Calculated properties

compound  space group  system  method  remark  result
Si(100)-(2×1), with one H on each dimer atom  -  etch step H2O2(g) → H2O (near the surface, with no covalent bond to it) + O (on a further Si and a further Si), with the surface's Si-Si parted (the first reaction of H2O2 near the Si-Si dimer bond of (*Si)2(*SiH)SiH; biaxially strained by -2%), 1.14 nm² cell  r²SCAN+rVV10  -  TS bond distance of the O–O bond cleaved in the reaction 1.76 Å; transition-state imaginary frequency ν‡ (lower limit) 407 1/cm
gaseous AlMeBr2  -  name: dibromo(methyl)aluminium  binary-encounter-Bethe (BEB) theory on Hartree-Fock orbitals with an ωB97M-V threshold  this method missed its lab check  maximum total electron-impact ionization cross section 13.4 Å²
rutile O2Sn  P4_2/mnm, No. 136  antimony–zinc complex (SbSn–ZnSn), charge +1, spin 1, about C1 symmetry, nucleus: Sb with 6 O at 1.94 to 2.03 Å, part of the defect, 4.97 Å from the atom with the most spin  r²SCAN on HSE06 geometries  -  e²qQ/h for ¹²¹Sb -81.5 MHz; Voronoi atomic spin population ρ -0.001 electrons
clean strained Si(001)-(2×1), ε_∥ = −3.0%  -  neutral Bi atom on Si's site, 2.22 nm² cell  HSE06-D3(BJ)//r²SCAN+rVV10  r2SCAN+rVV10 missed its lab check; its electronic state is in doubt; may include the trapping of the dopant's carrier  energy change on moving the atom from the ninth to the sixth layer -0.14 eV